Calculated properties

TiW3Co8 [P3m1] by PET-OMat-S (machine-learned potential) => lowest q = 0 optical phonon frequency ν_opt (minus sign if imaginary) -35.41 1/cm
Ag12Ga3Au [Fmm2] by PET-MAD-S 1.6 (machine-learned potential) => lowest q = 0 optical phonon frequency ν_opt (minus sign if imaginary) 55.09 1/cm
Be4FePb [F-43m] by AM05 => lowest q = 0 optical phonon frequency ν_opt (minus sign if imaginary) 153.8 1/cm
H4Pb2CuO4Br2 [P4mm] by SevenNet-l3i5 (machine-learned potential) => lowest q = 0 optical phonon frequency ν_opt (minus sign if imaginary) 41.40 1/cm
SnAu2F8 [P-1] by SevenNet-l3i5+D3(BJ) (machine-learned potential) => lowest q = 0 optical phonon frequency ν_opt (minus sign if imaginary) 45.80 1/cm
Ti4Si2CN [P-3m1] by HSE06 => lowest q = 0 optical phonon frequency ν_opt (minus sign if imaginary) 125.3 1/cm
HfTi2Se6 [C2/m] by SevenNet-l3i5 (machine-learned potential) => lowest q = 0 optical phonon frequency ν_opt (minus sign if imaginary) 43.57 1/cm
willemite-type zinc germanate, uniaxial strain ∥ [0001]: -3% by HSE06 => lowest q = 0 optical phonon frequency ν_opt (minus sign if imaginary) 68.06 1/cm
Mn8C [Fm-3m] by MACE-MPA-0 (machine-learned potential) => lowest q = 0 optical phonon frequency ν_opt (minus sign if imaginary) 60.24 1/cm
Fe3GaCd2 [P4/mmm] by r2SCAN => lowest q = 0 optical phonon frequency ν_opt (minus sign if imaginary) 60.21 1/cm
HfPdPb [F-43m] by MACE-MPA-0 (machine-learned potential) => lowest q = 0 optical phonon frequency ν_opt (minus sign if imaginary) 105.2 1/cm
Rb4CdAs2 [R-3m] by PBEsol => lowest q = 0 optical phonon frequency ν_opt (minus sign if imaginary) 30.83 1/cm
PbAuF5 [P-1] by PBE0+SOC => lowest q = 0 optical phonon frequency ν_opt (minus sign if imaginary) -61.68 1/cm
Mg2SiSe4 [Fd-3m] by PBEsol => lowest q = 0 optical phonon frequency ν_opt (minus sign if imaginary) 63.75 1/cm
LaFeGa5 [P4/mmm] by PET-OMat-S (machine-learned potential) (remark: not the ground state) => lowest q = 0 optical phonon frequency ν_opt (minus sign if imaginary) 53.33 1/cm
ordered Ga0.875Al0.125P0.5As0.5 [R3m] by SevenNet-l3i5 (machine-learned potential) => lowest q = 0 optical phonon frequency ν_opt (minus sign if imaginary) 31.34 1/cm
Rb3RhO4 [I4/mmm] by MACE-MPA-0 (machine-learned potential) => lowest q = 0 optical phonon frequency ν_opt (minus sign if imaginary) -38.73 1/cm
TiNiGe half-Heusler by HSEsol => lowest q = 0 optical phonon frequency ν_opt (minus sign if imaginary) 256.9 1/cm
Yb3InN2 [P6_3/mmc] by PET-OMat-S (machine-learned potential) (remark: doubtful: it relaxed to a cell whose proportions differ from the given one's by over 8%) => lowest q = 0 optical phonon frequency ν_opt (minus sign if imaginary) 28.10 1/cm
La2HfRh4Sn3 [P-4m2] by PET-MAD-S 1.6 (machine-learned potential) => lowest q = 0 optical phonon frequency ν_opt (minus sign if imaginary) 30.11 1/cm
Sn3Ge3Se5Te [P4mm] by PET-OMat-S (machine-learned potential) => lowest q = 0 optical phonon frequency ν_opt (minus sign if imaginary) -103.2 1/cm
ordered In0.25Ga0.5Al0.25Sb [P-42m] by PBEsol => lowest q = 0 optical phonon frequency ν_opt (minus sign if imaginary) 41.18 1/cm
MoSiC2 [P-4m2], at 5 GPa by PBEsol => lowest q = 0 optical phonon frequency ν_opt (minus sign if imaginary) 189.2 1/cm
In6P2AsSb3 [P3m1] by SevenNet-l3i5 (machine-learned potential) => lowest q = 0 optical phonon frequency ν_opt (minus sign if imaginary) 21.91 1/cm